A germanium-for-aluminum substitution in alpha-alumina in R$\bar{3}$c (charge 0, spin 1/2, about C3 symmetry, nucleus: Al with 6 O at 1.85 to 1.97 Å, 3.59 Å from the atom with the most spin, mean of 3 alike) was studied in PBEsol on HSE06 geometries (remark: this charge is never the stable one; the isotropic part lacks core polarization), where its isotropic hyperfine parameter a for ²⁷Al equals 7.41 MHz and its axial hyperfine coupling constant b of ²⁷Al with A∥ = a + 2b equals 0.57 MHz.